We ran TASK on r²SCAN geometries on rutile GeO₂ (P42/mnm) doped with Ta on 2.08% of the Ge sites (7.5×10²⁰ cm⁻³) (periodically repeated neutral dopants, lattice constants fixed at the undoped r2SCAN values, no SOC) (remark: not checked against measurements) and found that its shift of the valence band edge on doping (aligned at the host's cores) is -0.011 eV, its spectral weight kept by the valence band edge is 99 %, its share of the valence band edge on Ta is 0.0 %, its spin splitting of the valence band edge (minority minus majority) is -0.002 eV, its shift of the conduction band edge on doping (aligned at the host's cores) is 0.101 eV and its spectral weight kept by the conduction band edge is 84 %. When ZnO in the P63mc structure containing 5.9×10²⁰ titanium impurities per cubic centimeter on 1.39% of the zinc lattice positions (periodically repeated neutral dopants, lattice constants fixed at the undoped r2SCAN values, no SOC) is calculated with TASK on r²SCAN geometries (remark: not checked against measurements), the shift of the valence band edge on doping (aligned at the host's cores) is -0.013 eV, the spectral weight kept by the valence band edge is 92 %, the share of the valence band edge on Ti is 0.0 %, the shift of the conduction band edge on doping (aligned at the host's cores) is -0.049 eV, the spectral weight kept by the conduction band edge is 99 % and the share of the conduction band edge on Ti is 0.4 %. When ZnTe (F-43m) with Cl on 6.25% of the Te sites (1.1×10²¹ cm⁻³) (periodic array of neutral dopants, at the undoped r2SCAN+rVV10 lattice, no spin-orbit coupling) is calculated with HSE06 on r²SCAN geometries (remark: not checked against measurements), the shift of the valence band edge on doping (aligned at the host's cores) is -0.141 eV, the spectral weight kept by the valence band edge is 91 %, the share of the valence band edge on Cl is 0.9 %, the shift of the conduction band edge on doping (aligned at the host's cores) is -0.442 eV, the spectral weight kept by the conduction band edge is 82 % and the share of the conduction band edge on Cl is 4.3 %. When 2H-phase MoTe₂ (P63/mmc) with 2.08% Br-for-Te substitution (dopant concentration 5.4×10²⁰ cm⁻³) (bulk layered, fixed cell of the undoped crystal (r2SCAN+rVV10), periodic neutral dopants, mirror-only m site, SOC excluded) is calculated with TASK on r²SCAN+rVV10 geometries (remark: not checked against measurements; another form is close in energy, and other methods may prefer it), the shift of the valence band edge on doping (aligned at the host's cores) is -0.022 eV, the spectral weight kept by the valence band edge is 97 %, the share of the valence band edge on Br is 0.1 %, the spin splitting of the valence band edge (minority minus majority) is 0.024 eV, the shift of the conduction band edge on doping (aligned at the host's cores) is -0.019 eV and the spectral weight kept by the conduction band edge is 79 %. When SnO2 (P42/mnm) with I on 1.04% of the O sites (5.7×10²⁰ cm⁻³) (periodic array of neutral dopants, at the undoped r2SCAN lattice, site symmetry m, no spin-orbit coupling) is calculated with LAK on r²SCAN geometries (remark: not checked against measurements; another form is close in energy, and other methods may prefer it), the shift of the valence band edge on doping (aligned at the host's cores) is -0.049 eV, the spectral weight kept by the valence band edge is 63 %, the share of the valence band edge on I is 6.8 %, the shift of the conduction band edge on doping (aligned at the host's cores) is 0.010 eV, the spectral weight kept by the conduction band edge is 98 % and the share of the conduction band edge on I is 1.0 %. We ran r²SCAN on the P-4m2 phase of Si₃Ge with nitrogen substituted for 3.12% of its germanium atoms (3.8×10²⁰ dopants per cm³) (ordered alloy, periodic neutral dopants, undoped r2SCAN lattice, site symmetry m, no SOC) (remark: not checked against measurements; another form is close in energy, and other methods may prefer it) and found that its shift of the valence band edge on doping (aligned at the host's cores) is -0.020 eV, its spectral weight kept by the valence band edge is 93 %, its share of the valence band edge on N is 1.0 % and its spin splitting of the valence band edge (minority minus majority) is -0.006 eV. We ran LAK on r²SCAN+rVV10 geometries on γ-InSe:Cl (R3m) with 6.25% of Se replaced by Cl (1.1 × 10^21 cm^-3) (bulk layered crystal, ordered array of neutral dopants, site bonded to 3 In in the upper half of its layer (along z), undoped r2SCAN+rVV10 lattice, no SOC) (remark: not checked against measurements) and found that its shift of the valence band edge on doping (aligned at the host's cores) is -0.125 eV, its spectral weight kept by the valence band edge is 94 %, its share of the valence band edge on Cl is 2.5 % and its spin splitting of the valence band edge (minority minus majority) is 0.020 eV. When bulk AlSb (F-43m) in which Zn substitutes for 6.25% of the Al (N_Zn = 1.1×10²¹ cm⁻³) (ordered neutral dopants, r2SCAN+rVV10 lattice parameters of the pristine host, spin-orbit coupling neglected) is calculated with HSE06 on r²SCAN geometries (remark: not checked against measurements), the shift of the valence band edge on doping (aligned at the host's cores) is 0.148 eV, the spectral weight kept by the valence band edge is 96 %, the share of the valence band edge on Zn is 2.1 %, the shift of the conduction band edge on doping (aligned at the host's cores) is 0.086 eV, the spectral weight kept by the conduction band edge is 99 % and the share of the conduction band edge on Zn is 1.9 %. When HfS₂ (P-3m1) with 2.08% of the Hf sites occupied by V (3.1×10²⁰ cm⁻³) (bulk layered compound, periodic impurities in the neutral charge state, lattice vectors from r2SCAN+rVV10 before doping, SOC off) is calculated with TASK on r²SCAN+rVV10 geometries (remark: not checked against measurements), the shift of the valence band edge on doping (aligned at the host's cores) is 0.010 eV, the spectral weight kept by the valence band edge is 98 %, the share of the valence band edge on V is 0.8 %, the spin splitting of the valence band edge (minority minus majority) is -0.005 eV, the shift of the conduction band edge on doping (aligned at the host's cores) is 0.022 eV and the spectral weight kept by the conduction band edge is 82 %. When 2H-MoTe2 (P63/mmc) with F on 2.08% of the Te sites (5.4×10²⁰ cm⁻³) (bulk layered crystal, periodic array of neutral dopants, at the undoped r2SCAN+rVV10 lattice, site symmetry m, no spin-orbit coupling) is calculated with r²SCAN on r²SCAN+rVV10 geometries (remark: not checked against measurements; another form is close in energy, and other methods may prefer it), the shift of the valence band edge on doping (aligned at the host's cores) is 0.002 eV, the spectral weight kept by the valence band edge is 97 %, the share of the valence band edge on F is 0.2 %, the spin splitting of the valence band edge (minority minus majority) is 0.016 eV, the shift of the conduction band edge on doping (aligned at the host's cores) is 0.015 eV and the spectral weight kept by the conduction band edge is 91 %. When the P-4m2 phase of InAlP₂ with magnesium substituted for 3.12% of its indium atoms (3.4×10²⁰ dopants per cm³) (chemically ordered alloy, periodic neutral impurities, r2SCAN lattice of the undoped host, spin-orbit coupling neglected) is calculated with TASK on r²SCAN geometries (remark: not checked against measurements), the shift of the valence band edge on doping (aligned at the host's cores) is 0.028 eV, the spectral weight kept by the valence band edge is 97 %, the share of the valence band edge on Mg is 0.2 %, the shift of the conduction band edge on doping (aligned at the host's cores) is 0.030 eV, the spectral weight kept by the conduction band edge is 99 % and the share of the conduction band edge on Mg is 0.1 %. When P63mc 4H-SiC with 2.78% Ti occupancy of the C sublattice (1.3×10²¹ cm⁻³) (neutral impurity under periodic boundary conditions, cubic-like (k) site surrounded by 4 Si, site-symmetry group m (Cs), cell held at the undoped r2SCAN lattice, without spin-orbit coupling) is calculated with TASK on r²SCAN geometries (remark: not checked against measurements), the shift of the valence band edge on doping (aligned at the host's cores) is -0.152 eV, the spectral weight kept by the valence band edge is 83 % and the share of the valence band edge on Ti is 1.9 %. When 4H-SiC (P63mc) with S on 1.56% of the C sites (7.6×10²⁰ cm⁻³) (periodic array of neutral dopants, site beside 4 Si (hexagonal), at the undoped r2SCAN lattice, site symmetry m, no spin-orbit coupling) is calculated with LAK on r²SCAN geometries (remark: not checked against measurements; another form is close in energy, and other methods may prefer it), the shift of the valence band edge on doping (aligned at the host's cores) is -0.025 eV, the spectral weight kept by the valence band edge is 96 %, the share of the valence band edge on S is 1.3 %, the shift of the conduction band edge on doping (aligned at the host's cores) is -0.051 eV, the spectral weight kept by the conduction band edge is 74 % and the share of the conduction band edge on S is 2.1 %. When bulk ZnSe (F-43m) in which Cl substitutes for 6.25% of the Se (N_Cl = 1.4×10²¹ cm⁻³) (periodically repeated neutral dopants, lattice constants fixed at the undoped r2SCAN values, no SOC) is calculated with TASK on r²SCAN geometries (remark: not checked against measurements), the shift of the valence band edge on doping (aligned at the host's cores) is -0.131 eV, the spectral weight kept by the valence band edge is 93 %, the share of the valence band edge on Cl is 1.0 %, the shift of the conduction band edge on doping (aligned at the host's cores) is -0.198 eV, the spectral weight kept by the conduction band edge is 98 % and the share of the conduction band edge on Cl is 2.6 %. We ran r²SCAN on BAs (F-43m) with Ge on 1.56% of the B sites (5.7×10²⁰ cm⁻³) (periodic array of neutral dopants, at the undoped r2SCAN lattice, no spin-orbit coupling) (remark: not checked against measurements) and found that its shift of the valence band edge on doping (aligned at the host's cores) is -0.019 eV, its spectral weight kept by the valence band edge is 99 %, its share of the valence band edge on Ge is 0.9 %, its shift of the conduction band edge on doping (aligned at the host's cores) is -0.065 eV, its spectral weight kept by the conduction band edge is 98 % and its share of the conduction band edge on Ge is 3.0 %. We ran TASK on r²SCAN geometries on bulk BAs (F-43m) in which Se substitutes for 6.25% of the As (N_Se = 2.3×10²¹ cm⁻³) (periodically repeated neutral dopants, lattice constants fixed at the undoped r2SCAN values, no SOC) (remark: not checked against measurements) and found that its shift of the valence band edge on doping (aligned at the host's cores) is -0.160 eV, its spectral weight kept by the valence band edge is 98 %, its share of the valence band edge on Se is 3.1 %, its shift of the conduction band edge on doping (aligned at the host's cores) is -0.181 eV, its spectral weight kept by the conduction band edge is 97 % and its share of the conduction band edge on Se is 7.1 %.